First-principles data

formula & space group & case & theory & remark & result \\
\hline
TaNb2Al9(100) & C2/m & 8.5 Å thick film & GGA-PBEsol & - & γ_surf 2.4 J m-2 \\
TaNbCo5Ni & P4/mmm & - & BEEF-vdW & doubtful: a missing or small moment may come from starting with too little spin, or none & electronic density of states near the Fermi level (within about 0.4 eV) 0.940 states/eV per atom \\
V10Ge7 & P-31m & - & vdW-DF-cx & - & electronic density of states near the Fermi level (within about 0.4 eV) 0.813 states/eV per atom \\
Al4PAsSb2 & I-4 & - & r²SCAN & - & unit-cell parameter a 5.879 angstrom; lattice parameter c 11.69 angstrom \\
CaRuB & P4/nmm & neutral native Ru interstitial, 24-atom supercell, referenced to the pure elements & rSCAN & doubtful: it includes the strain energy of another functional's geometry & E_f 1.1 eV \\
MoPtNi2(100) & I4/mmm & 3.7 Å thick film & PET-OMat-S (machine-learned potential) & - & γ_surf 2.3 J m-2 \\
Pd8Cu2In(100) & C2/m & 6.6 Å thick film & r2SCAN+SOC & - & work function 4.8 eV \\
Sc5SiTe4(100) & I4/m & 13.6 Å thick film & PET-OMat-S (machine-learned potential) & - & γ_surf 0.7 J m-2 \\